Simulation summary

ωB97M-V//ωB97X-D3(BJ) gives the gas-phase abstraction TiF4 + GeH3 → TiF3 + GeH3F an Eckart tunnelling factor κ at 100 °C for the highest TS of 1, an Eckart tunnelling factor κ at 200 °C for the highest TS of 1, an Eckart tunnelling factor κ at 300 °C for the highest TS of 1 and an Eckart tunnelling factor κ at 400 °C for the highest TS of 1.